{"compound": "Mg2ZnSiO5", "space_group": "Cmme", "method": "r2SCAN", "remark": "doubtful: it includes the strain energy of another functional's geometry", "E_mix (ref. Zn3SiO5 and Mg3SiO5, both P4/nmm) [meV atom⁻¹]": 1.292}